Simulation summary

According to PBEsol, CHf₃N₃Ti in P3m1 has an electrical resistivity at 300 K of 22.9 micro-ohm cm.
According to PBEsol, Ag₄V₃ in P6/mmm (same cell size and shape as V₃Pd₄) has an electrical resistivity at 300 K of 40.3 micro-ohm cm.
At the r2SCAN level, Ca₂CuSi in Amm2 (same cell size and shape as Ca₂IrSi) shows an electrical resistivity at 300 K of 43.7 micro-ohm cm.
At the PBEsol level, Nb₂Pd₃Ta in P4/mmm shows an electrical resistivity at 300 K of 14.4 micro-ohm cm.